{"formula": "fluorinated α-phase Al₂O₃(0001) with 10.2 F per square nanometre", "case": "ligand transfer F* + Al(CH3)3 → CH3* + AlF(CH3)2, which hands CH3 to a top Al atom (originally bonded to 2 O and 2 F; already with 1 CH3 in place of as many F), 1.37 nm² slab cell", "xc": "RPBE//r2SCAN+rVV10", "remark": "not checked against measurements; the starting surface has a lower form", "energy of the most stable bound state found, relative to the separated reactants [eV]": -1.28}
{"formula": "amorphous HfO2 with 6.7 F per nm²", "case": "ligand transfer F* + Sn(acac)2 → acac* + SnF(acac), which hands acac to a top Hf atom (originally bonded to 5 F and 1 O), 1.19 nm² cell", "xc": "r2SCAN+rVV10", "remark": "not checked against measurements; one patch of a glass that a learned potential made; the surface is metastable, as it has a lower form", "energy of the most stable bound state found, relative to the separated reactants [eV]": -2.60, "energy change from the most tightly bound state found to the separated products [eV]": 1.93}
{"formula": "GaN(0001) at θ(F) = 0.75 ML with respect to top-layer Ga", "case": "ligand transfer F* + SiHCl(CH3)2 → Cl* + SiHF(CH3)2, which hands Cl to a top Ga atom (originally bonded to 3 N and 3 F), 1.40 nm² slab cell", "xc": "HSE06-D3(BJ)//r2SCAN+rVV10", "remark": "not checked against measurements; the polar slab has an unscreened field", "energy of the most stable bound state found, relative to the separated reactants [eV]": -2.34}
{"formula": "ZnF₂ (110) surface", "case": "ligand transfer F* + Al(CH3)3 → CH3* + AlF(CH3)2, which hands CH3 to a top Zn atom (originally bonded to 5 F), 1.65 nm² slab cell", "xc": "rev-vdW-DF2//r2SCAN+rVV10", "remark": "not checked against measurements", "energy of the most stable bound state found, relative to the separated reactants [eV]": -1.91, "energy change from the most tightly bound state found to the separated products [eV]": 1.86}